DFT results

Crystal	Case	Functional	Remark	Initial-state Zn 1s binding-energy shift (relative to its element's mean in the defect-free film) [eV]	Initial-state Zn 1s binding-energy shift (relative to the same atom without the defect) [eV]
amorphous In-Ga-Zn-O (In:Ga:Zn = 2:1:3)	Zn atom (bonded to 4 O; 3.79 Å from the defect) at an O vacancy with one H 2.2 Å away (charge -1; as H on metal; the missing O was bonded to 1 Ga and 2 Zn; the metals nearest to the vacant site are In at 1.6 Å, In at 1.8 Å, Ga at 2.5 Å, Zn at 2.6 Å and Zn at 3.2 Å)	r2SCAN	not checked against measurements; a learned potential made the glass; the structure isn't a minimum in HSE06; metals trap two of the electrons, and in HSE06 such forms are almost never as stable as charge +1; includes a lasting rearrangement of the glass; without the cell's charged background, about 0.2 eV higher per unit of positive charge; with the core hole its sign may differ	0.15	-0.07
amorphous In-Ga-Zn oxide (In:Ga:Zn = 2:1:2)	Zn atom (bonded to 5 O; 3.73 Å from the defect) at an O vacancy holding one H (charge +1; as H on metal; the missing O was bonded to 1 Ga and 3 Zn; nearest metals Zn at 2.0 Å, Zn at 2.2 Å, Ga at 2.3 Å, Zn at 2.7 Å and Zn at 3.3 Å)	r2SCAN	not checked against measurements; a learned potential made the glass; without the cell's charged background, about 0.2 eV higher per unit of positive charge; with the core hole its sign may differ	-0.46	0.03
amorphous In-Ga-Zn-O (In:Ga:Zn = 1:3:6)	Zn atom (bonded to 4 O; 3.50 Å from the defect) at an O vacancy (charge +2; the missing O was bonded to 1 Ga and 2 Zn; nearest metals Zn at 2.3 Å, Zn at 2.4 Å, Ga at 2.5 Å, Zn at 2.9 Å and Ga at 3.0 Å)	r2SCAN	not checked against measurements; a learned potential made the glass; without the cell's charged background, about 0.2 eV higher per unit of positive charge; with the core hole its sign may differ	0.12	0.08
amorphous GaZnO_x (Ga/Zn = 1/5)	Zn atom (bonded to 4 O; 3.83 Å from the defect) at an O vacancy holding one H (charge -1; as H on metal; the missing O was bonded to 4 Zn; nearest metals Zn at 1.9 Å, Zn at 2.0 Å, Zn at 2.1 Å, Zn at 2.2 Å and Zn at 3.4 Å)	r2SCAN	not checked against measurements; a learned potential made the glass; it may ionize in a larger cell; metals trap two of the electrons, and in HSE06 such forms are almost never as stable as charge +1; without the cell's charged background, about 0.2 eV higher per unit of positive charge; with the core hole its sign may differ	-0.15	-0.04
amorphous GaZnO_x (Ga/Zn = 1/2)	Zn atom (bonded to 4 O; 3.90 Å from the defect) at an O vacancy holding one H (charge +1; as H on metal; the missing O was bonded to 1 Ga and 3 Zn; nearest metals Ga at 1.9 Å, Zn at 2.0 Å, Zn at 2.5 Å, Zn at 2.6 Å and Zn at 3.5 Å)	r2SCAN	not checked against measurements; a learned potential made the glass; without the cell's charged background, about 0.2 eV higher per unit of positive charge; with the core hole its sign may differ	0.10	0.05
amorphous InZnO_x (In/Zn = 1/2)	Zn atom (bonded to 4 O; 2.95 Å from the defect) at an O vacancy with one H 2.9 Å away (charge -1; as H on metal; the missing O was bonded to 4 Zn; the metals nearest to the vacant site are Zn at 1.5 Å, Zn at 1.6 Å, Zn at 1.8 Å, Zn at 2.3 Å and Zn at 3.2 Å)	r2SCAN	not checked against measurements; a learned potential made the glass; it may ionize in a larger cell; metals trap two of the electrons, and in HSE06 such forms are almost never as stable as charge +1; without the cell's charged background, about 0.2 eV higher per unit of positive charge; with the core hole its sign may differ	-0.38	-0.12
amorphous InZnO_x (In/Zn = 1/3)	Zn atom (bonded to 5 O; 3.99 Å from the defect) at interstitial H (charge -1; as H on metal; nearest metals Zn at 1.5 Å, Zn at 1.8 Å, Zn at 2.1 Å, Zn at 2.7 Å and Zn at 3.1 Å)	r2SCAN	not checked against measurements; a learned potential made the glass; usually not the lowest form at this charge; without the cell's charged background, about 0.2 eV higher per unit of positive charge; with the core hole its sign may differ	0.17	0.09
amorphous GaZnO_x (Ga/Zn = 1/1)	Zn atom (bonded to 5 O; to 4 O without the defect; 3.60 Å from the defect) at interstitial H (charge -1; as H on metal; nearest metals Ga at 1.6 Å, Zn at 1.7 Å, Zn at 2.7 Å, Ga at 2.7 Å and Ga at 3.2 Å)	r2SCAN	not checked against measurements; a learned potential made the glass; usually not the lowest form at this charge; includes a lasting rearrangement of the glass; without the cell's charged background, about 0.2 eV higher per unit of positive charge; with the core hole its sign may differ	-0.51	-0.51
amorphous In-Zn oxide (In:Zn = 1:5)	Zn atom (bonded to 4 O; 3.10 Å from the defect) at an O vacancy with one H 2.6 Å away (charge +1; as H on metal; the missing O was bonded to 1 In and 3 Zn; the metals nearest to the vacant site are Zn at 2.4 Å, Zn at 2.6 Å, Zn at 2.7 Å, In at 2.9 Å and Zn at 3.1 Å)	r2SCAN	not checked against measurements; a learned potential made the glass; includes a lasting rearrangement of the glass; without the cell's charged background, about 0.2 eV higher per unit of positive charge; with the core hole its sign may differ	0.51	0.26
amorphous In-Ga-Zn-O (In:Ga:Zn = 2:3:1)	Zn atom (bonded to 4 O; 2.24 Å from the defect) at an O vacancy (charge +2; the missing O was bonded to 1 In, 2 Ga and 1 Zn; nearest metals Zn at 2.2 Å, Ga at 2.3 Å, Ga at 2.3 Å, In at 2.5 Å and Ga at 3.3 Å)	r2SCAN	not checked against measurements; a learned potential made the glass; includes a lasting rearrangement of the glass; without the cell's charged background, about 0.2 eV higher per unit of positive charge; with the core hole its sign may differ	-0.16	-0.17